{"formula": "ScPtGe", "sg": "No. 189", "xc": "r2SCAN", "absorption cross section per particle volume (C_abs/V) for a small sphere immersed in water, 400 to 700 nm [μm²/μm³]": 10, "absorption cross section per particle volume (C_abs/V) for a small sphere immersed in water, 700 to 1350 nm [μm²/μm³]": 3.3}
{"formula": "Y2Pd3CuGa4", "sg": "No. 115", "xc": "r2SCAN", "absorption cross section per particle volume (C_abs/V) for a small sphere immersed in water, 400 to 700 nm [μm²/μm³]": 31, "absorption cross section per particle volume (C_abs/V) for a small sphere immersed in water, 700 to 1350 nm [μm²/μm³]": 4.1}
{"formula": "Ti3GaC", "sg": "No. 63", "xc": "r2SCAN", "absorption cross section per particle volume (C_abs/V) for a small sphere immersed in water, 400 to 700 nm [μm²/μm³]": 14, "absorption cross section per particle volume (C_abs/V) for a small sphere immersed in water, 700 to 1350 nm [μm²/μm³]": 5.6}
{"formula": "Sb2Po2Se", "sg": "No. 166", "xc": "r2SCAN+rVV10", "absorption cross section per particle volume (C_abs/V) for a small sphere immersed in water, 400 to 700 nm [μm²/μm³]": 6.9, "absorption cross section per particle volume (C_abs/V) for a small sphere immersed in water, 700 to 1350 nm [μm²/μm³]": 1.5}
{"formula": "Mg3CuGa3Ge2", "sg": "No. 189", "xc": "r2SCAN", "absorption cross section per particle volume (C_abs/V) for a small sphere immersed in water, 400 to 700 nm [μm²/μm³]": 8.6, "absorption cross section per particle volume (C_abs/V) for a small sphere immersed in water, 700 to 1350 nm [μm²/μm³]": 3.0}
{"formula": "Ca4InSnP2", "sg": "No. 38", "xc": "r2SCAN+rVV10", "absorption cross section per particle volume (C_abs/V) for a small sphere immersed in water, 400 to 700 nm [μm²/μm³]": 19, "absorption cross section per particle volume (C_abs/V) for a small sphere immersed in water, 700 to 1350 nm [μm²/μm³]": 8.6}
{"formula": "YZrAs", "sg": "I4/mmm", "xc": "r2SCAN", "absorption cross section per particle volume (C_abs/V) for a small sphere immersed in water, 400 to 700 nm [μm²/μm³]": 18, "absorption cross section per particle volume (C_abs/V) for a small sphere immersed in water, 700 to 1350 nm [μm²/μm³]": 7.1}
{"formula": "Sr2IrGe2", "sg": "No. 12", "xc": "r2SCAN", "absorption cross section per particle volume (C_abs/V) for a small sphere immersed in water, 400 to 700 nm [μm²/μm³]": 20, "absorption cross section per particle volume (C_abs/V) for a small sphere immersed in water, 700 to 1350 nm [μm²/μm³]": 7.7}